First-principles data

Formula	Symmetry	System	Method	Remark	Result
tetragonal CoPdGe(100) surface	P4/nmm	film thickness 7.1 Å	r²SCAN	doubtful: it includes the strain energy of another functional's geometry	surface energy σ 1.54 J/m2
orthorhombic ordered Ta0.5Nb0.5N	Cmc21	Mo_{Ta}, 1/8 substitution	r²SCAN	-	ΔE_sub 1.54 eV
InAlPAs	Pmm2	-	PBEsol	-	cell volume per atom 24.0 Å³/atom
monoclinic NbWS4	Cm	two-dimensional crystal, 2L	PBE+D3(BJ)	-	avg. NN distance r_NN 2.419 Å; thickness t measured between outermost atomic centres 9.071 Å; mean interlayer distance 5.913 Å
orthorhombic ZrPbPBr	Pmn21	two-dimensional crystal, 1 layer thick	optB88-vdW	-	calculated E_g 0.00 eV
monoclinic ordered Zr0.5Ti0.5Se2	P2/m	two-dimensional crystal, 3L	LDA	-	electron work function 5.54 eV
hcp Hf(10-10) surface	-	film thickness 8.2 Å	PBEsol	-	density of states within about 0.2 eV of the Fermi energy 1.256 states/eV per atom
orthorhombic Ge2Si	F222	-1% biaxial epitaxial strain on (110), i.e. {100} referred to the cubic parent cell	PBEsol	-	calculated largest energy gap near the Fermi level 0.300 eV; calculated E_LUMO − E_HOMO 0.300 eV
rhombohedral ScInO3	R-3	V_{Sc}⁰, 40-atom cell, μ_i = μ_i(pure element)	LDA	doubtful: it includes the strain energy of another functional's geometry	formation enthalpy 14.53 eV
trigonal Mg3H4O5	P-3m1	V_{H}⁰ (site 2 of 2), supercell size: 48 atoms	rev-vdW-DF2	doubtful: the moment doesn't fit the electron count, so bands are partly filled on this k-mesh	total spin moment m_s of the cell 0.750 μB; highest spin moment of any atom 0.403 μB
rock-salt LaN	-	-	r²SCAN	-	calculated E_g 0.24 eV
tetragonal TiNbC2	P4/mmm	-	PBEsol	-	a-axis lattice constant 3.098 Å; cell length c 4.373 Å; crystal density 6.518 g cm⁻³; avg. NN distance r_NN 2.187 Å; minimum nearest-neighbour distance 2.187 Å